With r²SCAN+SOC, we obtain for p-type carriers in cubic MgTiIrGa (space group F-43m) (remark: The undoped crystal's own electrons and holes change the coefficient by 10 μV/K or more up to 10¹⁸ per cm³ at 900 K, and the second set's often at heavier doping and lower temperature too. Those values hang on the gap, and on giving electrons and holes the same relaxation time. HSE06 gives these bands a gap of 1.49 eV) a Seebeck coefficient at 600 K (doping 1e+18 per cm³) of 731 μV/K, a Seebeck coefficient at 600 K (doping 1e+19 per cm³) of 533 μV/K, a Seebeck coefficient at 600 K (doping 1e+20 per cm³) of 339 μV/K and a Seebeck coefficient at 600 K (doping 1e+21 per cm³) of 176 μV/K.
With r²SCAN+SOC, we obtain for electrons in CaGaO(BO3) (space group Ccc2) a Seebeck coefficient at 600 K (doping 1e+18 per cm³) of -499 μV/K, a Seebeck coefficient at 600 K (doping 1e+19 per cm³) of -303 μV/K and a Seebeck coefficient at 600 K (doping 1e+20 per cm³) of -128 μV/K.
With r²SCAN+SOC, we obtain for p-type carriers in rock-salt YBi (space group Fm-3m) (remark: The undoped crystal's own electrons and holes change the coefficient by 10 μV/K or more up to 10²¹ per cm³ at 300 K, up to 10²¹ at 600 K and up to 10²¹ at 900 K, and the second set's often at heavier doping and lower temperature too. Those values, of which some even have their sign reversed, hang on the overlap, and on giving electrons and holes the same relaxation time. r2SCAN can close a real gap. HSE06 gives these bands no gap) a Seebeck coefficient at 600 K (doping 1e+18 per cm³) of -13 μV/K, a Seebeck coefficient at 600 K (doping 1e+19 per cm³) of -13 μV/K, a Seebeck coefficient at 600 K (doping 1e+20 per cm³) of -12 μV/K and a Seebeck coefficient at 600 K (doping 1e+21 per cm³) of -1 μV/K.
Calculations on negative charge carriers (e⁻) in monoclinic LaY15O24 (space group C2) with HSE06+SOC yield a Seebeck coefficient at 600 K (doping 1e+18 per cm³) of -505 μV/K, a Seebeck coefficient at 600 K (doping 1e+19 per cm³) of -309 μV/K, a Seebeck coefficient at 600 K (doping 1e+20 per cm³) of -133 μV/K and a Seebeck coefficient at 600 K (doping 1e+21 per cm³) of -16 μV/K.
With HSE06+SOC, we obtain for electrons in C10H8AgClN2 (space group C2/c) (remark: The electrons are so heavy that they may hop rather than move in bands, which the calculation assumes) a Seebeck coefficient at 600 K (doping 1e+18 per cm³) of -784 μV/K, a Seebeck coefficient at 600 K (doping 1e+19 per cm³) of -586 μV/K, a Seebeck coefficient at 600 K (doping 1e+20 per cm³) of -387 μV/K and a Seebeck coefficient at 600 K (doping 1e+21 per cm³) of -185 μV/K.
Calculations on negative charge carriers (e⁻) in monoclinic BaP3 (space group C2/m) with HSE06+SOC yield a Seebeck coefficient at 600 K (doping 1e+18 per cm³) of -527 μV/K, a Seebeck coefficient at 600 K (doping 1e+19 per cm³) of -330 μV/K and a Seebeck coefficient at 600 K (doping 1e+20 per cm³) of -144 μV/K.
With r²SCAN+SOC, we obtain for p-type carriers in baddeleyite TiO2 a Seebeck coefficient at 600 K (doping 1e+18 per cm³) of 762 μV/K, a Seebeck coefficient at 600 K (doping 1e+19 per cm³) of 564 μV/K, a Seebeck coefficient at 600 K (doping 1e+20 per cm³) of 367 μV/K and a Seebeck coefficient at 600 K (doping 1e+21 per cm³) of 180 μV/K.
Calculations on p-type carriers in antiperovskite Ca3BiN with r²SCAN+SOC (remark: The undoped crystal's own electrons and holes change the coefficient by 10 μV/K or more up to 10¹⁸ per cm³ at 600 K and up to 10¹⁹ at 900 K, and the second set's often at heavier doping and lower temperature too. Those values hang on the gap, and on giving electrons and holes the same relaxation time. r2SCAN usually makes a gap too narrow. HSE06 gives these bands a gap of 0.63 eV) yield a Seebeck coefficient at 600 K (doping 1e+18 per cm³) of 335 μV/K, a Seebeck coefficient at 600 K (doping 1e+19 per cm³) of 216 μV/K and a Seebeck coefficient at 600 K (doping 1e+20 per cm³) of 82 μV/K.
With r²SCAN+SOC, we obtain for electrons in GaSe2 (space group P-1) (remark: The undoped crystal's own electrons and holes change the coefficient by 10 μV/K or more up to 10¹⁸ per cm³ at 900 K, and the second set's often at heavier doping and lower temperature too. Those values hang on the gap, and on giving electrons and holes the same relaxation time. r2SCAN usually makes a gap too narrow. HSE06 gives these bands a gap of 1.34 eV) a Seebeck coefficient at 600 K (doping 1e+18 per cm³) of -484 μV/K, a Seebeck coefficient at 600 K (doping 1e+19 per cm³) of -294 μV/K, a Seebeck coefficient at 600 K (doping 1e+20 per cm³) of -140 μV/K and a Seebeck coefficient at 600 K (doping 1e+21 per cm³) of -58 μV/K.
Calculations on p-type carriers in tetragonal Ba3Lu2O6 (space group I4/mmm) with r²SCAN+SOC yield a Seebeck coefficient at 600 K (doping 1e+18 per cm³) of 754 μV/K, a Seebeck coefficient at 600 K (doping 1e+19 per cm³) of 556 μV/K, a Seebeck coefficient at 600 K (doping 1e+20 per cm³) of 358 μV/K and a Seebeck coefficient at 600 K (doping 1e+21 per cm³) of 172 μV/K.
Calculations on negative charge carriers (e⁻) in tetragonal Mg2SeS (space group P-4m2) with r²SCAN+SOC yield a Seebeck coefficient at 600 K (doping 1e+18 per cm³) of -422 μV/K, a Seebeck coefficient at 600 K (doping 1e+19 per cm³) of -231 μV/K and a Seebeck coefficient at 600 K (doping 1e+20 per cm³) of -92 μV/K.
Calculations on negative charge carriers (e⁻) in orthorhombic LaCoAl4 (space group Pmma) with r²SCAN+SOC (remark: The undoped crystal's own electrons and holes change the coefficient by 10 μV/K or more up to 10²¹ per cm³ at 300 K, up to 10²¹ at 600 K and up to 10²¹ at 900 K, and the second set's often at heavier doping and lower temperature too. Those values hang on the overlap, and on giving electrons and holes the same relaxation time. HSE06 gives these bands no gap) yield a Seebeck coefficient at 600 K (doping 1e+18 per cm³) of -9 μV/K, a Seebeck coefficient at 600 K (doping 1e+19 per cm³) of -10 μV/K, a Seebeck coefficient at 600 K (doping 1e+20 per cm³) of -13 μV/K and a Seebeck coefficient at 600 K (doping 1e+21 per cm³) of -38 μV/K.
Calculations on p-type carriers in triclinic PtSi3P2 (space group P1) with r²SCAN+SOC (remark: The undoped crystal's own electrons and holes change the coefficient by 10 μV/K or more up to 10¹⁹ per cm³ at 900 K, and the second set's often at heavier doping and lower temperature too. Those values hang on the gap, and on giving electrons and holes the same relaxation time. r2SCAN usually makes a gap too narrow. HSE06 gives these bands a gap of 1.00 eV) yield a Seebeck coefficient at 600 K (doping 1e+18 per cm³) of 579 μV/K, a Seebeck coefficient at 600 K (doping 1e+19 per cm³) of 388 μV/K, a Seebeck coefficient at 600 K (doping 1e+20 per cm³) of 212 μV/K and a Seebeck coefficient at 600 K (doping 1e+21 per cm³) of 85 μV/K.
Calculations on negative charge carriers (e⁻) in monoclinic ZrGeF6 (space group P2/c) with r²SCAN+SOC (remark: The electrons are so heavy that they may hop rather than move in bands, which the calculation assumes) yield a Seebeck coefficient at 600 K (doping 1e+18 per cm³) of -788 μV/K, a Seebeck coefficient at 600 K (doping 1e+19 per cm³) of -589 μV/K, a Seebeck coefficient at 600 K (doping 1e+20 per cm³) of -391 μV/K and a Seebeck coefficient at 600 K (doping 1e+21 per cm³) of -191 μV/K.
Calculations on electrons in BaAlTaO5 (space group C2/c) with r²SCAN+SOC yield a Seebeck coefficient at 600 K (doping 1e+18 per cm³) of -765 μV/K, a Seebeck coefficient at 600 K (doping 1e+19 per cm³) of -567 μV/K, a Seebeck coefficient at 600 K (doping 1e+20 per cm³) of -368 μV/K and a Seebeck coefficient at 600 K (doping 1e+21 per cm³) of -166 μV/K.
Calculations on holes in CaIr2P2 (space group P3221) with HSE06+SOC yield a Seebeck coefficient at 600 K (doping 1e+18 per cm³) of 203 μV/K, a Seebeck coefficient at 600 K (doping 1e+19 per cm³) of 485 μV/K, a Seebeck coefficient at 600 K (doping 1e+20 per cm³) of 308 μV/K and a Seebeck coefficient at 600 K (doping 1e+21 per cm³) of 126 μV/K.
With HSE06+SOC, we obtain for negative charge carriers (e⁻) in rhombohedral SrGa2O(BO3)2 (space group R32) a Seebeck coefficient at 600 K (doping 1e+18 per cm³) of -506 μV/K, a Seebeck coefficient at 600 K (doping 1e+19 per cm³) of -310 μV/K and a Seebeck coefficient at 600 K (doping 1e+20 per cm³) of -133 μV/K.
With r²SCAN+SOC, we obtain for holes in hexagonal ZnIn2S4 (space group P-3m1) (remark: The undoped crystal's own electrons and holes change the coefficient by 10 μV/K or more up to 10¹⁹ per cm³ at 600 K and up to 10²⁰ at 900 K, and the second set's often at heavier doping and lower temperature too. Those values, of which some even have their sign reversed, hang on the gap, and on giving electrons and holes the same relaxation time. r2SCAN usually makes a gap too narrow. HSE06 gives these bands a gap of 1.00 eV) a Seebeck coefficient at 600 K (doping 1e+18 per cm³) of -104 μV/K, a Seebeck coefficient at 600 K (doping 1e+19 per cm³) of 496 μV/K, a Seebeck coefficient at 600 K (doping 1e+20 per cm³) of 332 μV/K and a Seebeck coefficient at 600 K (doping 1e+21 per cm³) of 136 μV/K.
Calculations on negative charge carriers (e⁻) in monoclinic C5H4Cl2Cu3N3 (space group P21/m) with HSE06+SOC yield a Seebeck coefficient at 600 K (doping 1e+18 per cm³) of -696 μV/K, a Seebeck coefficient at 600 K (doping 1e+19 per cm³) of -498 μV/K, a Seebeck coefficient at 600 K (doping 1e+20 per cm³) of -301 μV/K and a Seebeck coefficient at 600 K (doping 1e+21 per cm³) of -110 μV/K.
With r²SCAN+SOC, we obtain for negative charge carriers (e⁻) in monoclinic La2Zr2O7 (space group C2/m) a Seebeck coefficient at 600 K (doping 1e+18 per cm³) of -506 μV/K, a Seebeck coefficient at 600 K (doping 1e+19 per cm³) of -310 μV/K and a Seebeck coefficient at 600 K (doping 1e+20 per cm³) of -133 μV/K.
Calculations on negative charge carriers (e⁻) in rock-salt PbSe (space group Fm-3m) with r²SCAN+SOC (remark: The undoped crystal's own electrons and holes change the coefficient by 10 μV/K or more up to 10¹⁸ per cm³ at 300 K, up to 10¹⁹ at 600 K and up to 10¹⁹ at 900 K, and the second set's often at heavier doping and lower temperature too. Those values hang on the gap, and on giving electrons and holes the same relaxation time. r2SCAN usually makes a gap too narrow. HSE06 gives these bands a gap of 0.14 eV) yield a Seebeck coefficient at 600 K (doping 1e+18 per cm³) of -41 μV/K, a Seebeck coefficient at 600 K (doping 1e+19 per cm³) of -162 μV/K and a Seebeck coefficient at 600 K (doping 1e+20 per cm³) of -102 μV/K.
Calculations on negative charge carriers (e⁻) in monoclinic NaBaBO3 (space group C2/m) with HSE06+SOC yield a Seebeck coefficient at 600 K (doping 1e+18 per cm³) of -515 μV/K, a Seebeck coefficient at 600 K (doping 1e+19 per cm³) of -318 μV/K and a Seebeck coefficient at 600 K (doping 1e+20 per cm³) of -140 μV/K.
With r²SCAN+SOC, we obtain for holes in GeSb4S7 (space group P21/m) (remark: The undoped crystal's own electrons and holes change the coefficient by 10 μV/K or more up to 10¹⁸ per cm³ at 900 K, and the second set's often at heavier doping and lower temperature too. Those values hang on the gap, and on giving electrons and holes the same relaxation time. r2SCAN usually makes a gap too narrow. HSE06 gives these bands a gap of 1.58 eV) a Seebeck coefficient at 600 K (doping 1e+18 per cm³) of 642 μV/K, a Seebeck coefficient at 600 K (doping 1e+19 per cm³) of 444 μV/K, a Seebeck coefficient at 600 K (doping 1e+20 per cm³) of 251 μV/K and a Seebeck coefficient at 600 K (doping 1e+21 per cm³) of 93 μV/K.
With r²SCAN+SOC, we obtain for negative charge carriers (e⁻) in tetragonal CuAlSnSe4 (space group I-4) (remark: The undoped crystal's own electrons and holes change the coefficient by 10 μV/K or more up to 10¹⁸ per cm³ at 900 K, and the second set's often at heavier doping and lower temperature too. Those values hang on the gap, and on giving electrons and holes the same relaxation time. r2SCAN usually makes a gap too narrow. HSE06 gives these bands a gap of 1.52 eV) a Seebeck coefficient at 600 K (doping 1e+18 per cm³) of -434 μV/K, a Seebeck coefficient at 600 K (doping 1e+19 per cm³) of -257 μV/K, a Seebeck coefficient at 600 K (doping 1e+20 per cm³) of -157 μV/K and a Seebeck coefficient at 600 K (doping 1e+21 per cm³) of -75 μV/K.
Calculations on negative charge carriers (e⁻) in trigonal In2Se3 (space group P-3m1) with HSE06+SOC yield a Seebeck coefficient at 600 K (doping 1e+18 per cm³) of -434 μV/K, a Seebeck coefficient at 600 K (doping 1e+19 per cm³) of -313 μV/K and a Seebeck coefficient at 600 K (doping 1e+20 per cm³) of -137 μV/K.
Calculations on negative charge carriers (e⁻) in monoclinic Sr3Pt2O6 (space group C2/c) with HSE06+SOC (remark: The electrons are so heavy that they may hop rather than move in bands, which the calculation assumes) yield a Seebeck coefficient at 600 K (doping 1e+18 per cm³) of -796 μV/K, a Seebeck coefficient at 600 K (doping 1e+19 per cm³) of -598 μV/K, a Seebeck coefficient at 600 K (doping 1e+20 per cm³) of -399 μV/K and a Seebeck coefficient at 600 K (doping 1e+21 per cm³) of -198 μV/K.
Calculations on holes in FeSbSe (space group P21/c) with r²SCAN+SOC (remark: The undoped crystal's own electrons and holes change the coefficient by 10 μV/K or more up to 10¹⁹ per cm³ at 600 K and up to 10²⁰ at 900 K, and the second set's often at heavier doping and lower temperature too. Those values, of which some even have their sign reversed, hang on the gap, and on giving electrons and holes the same relaxation time. r2SCAN usually makes a gap too narrow) yield a Seebeck coefficient at 600 K (doping 1e+18 per cm³) of 212 μV/K, a Seebeck coefficient at 600 K (doping 1e+19 per cm³) of 560 μV/K, a Seebeck coefficient at 600 K (doping 1e+20 per cm³) of 388 μV/K and a Seebeck coefficient at 600 K (doping 1e+21 per cm³) of 198 μV/K.
Calculations on holes in AgHg2AlS4 (space group I-42m) with HSE06+SOC yield a Seebeck coefficient at 600 K (doping 1e+18 per cm³) of 777 μV/K, a Seebeck coefficient at 600 K (doping 1e+19 per cm³) of 579 μV/K, a Seebeck coefficient at 600 K (doping 1e+20 per cm³) of 381 μV/K and a Seebeck coefficient at 600 K (doping 1e+21 per cm³) of 186 μV/K.
Calculations on negative charge carriers (e⁻) in defect chalcopyrite ZnGa2Se4 with r²SCAN+SOC yield a Seebeck coefficient at 600 K (doping 1e+18 per cm³) of -361 μV/K, a Seebeck coefficient at 600 K (doping 1e+19 per cm³) of -177 μV/K and a Seebeck coefficient at 600 K (doping 1e+20 per cm³) of -72 μV/K.
Calculations on p-type carriers in tetragonal Cs2SrV4O12 (space group P4/mmm) with r²SCAN+SOC yield a Seebeck coefficient at 600 K (doping 1e+18 per cm³) of 739 μV/K, a Seebeck coefficient at 600 K (doping 1e+19 per cm³) of 541 μV/K, a Seebeck coefficient at 600 K (doping 1e+20 per cm³) of 344 μV/K and a Seebeck coefficient at 600 K (doping 1e+21 per cm³) of 160 μV/K.
With HSE06+SOC, we obtain for p-type carriers in geversite (PtSb2) a Seebeck coefficient at 600 K (doping 1e+18 per cm³) of 119 μV/K, a Seebeck coefficient at 600 K (doping 1e+19 per cm³) of 168 μV/K, a Seebeck coefficient at 600 K (doping 1e+20 per cm³) of 223 μV/K and a Seebeck coefficient at 600 K (doping 1e+21 per cm³) of 82 μV/K.
Calculations on p-type carriers in rhombohedral Mg4ZnSe5 (space group R3m) with HSE06+SOC yield a Seebeck coefficient at 600 K (doping 1e+18 per cm³) of 571 μV/K, a Seebeck coefficient at 600 K (doping 1e+19 per cm³) of 375 μV/K, a Seebeck coefficient at 600 K (doping 1e+20 per cm³) of 197 μV/K and a Seebeck coefficient at 600 K (doping 1e+21 per cm³) of 87 μV/K.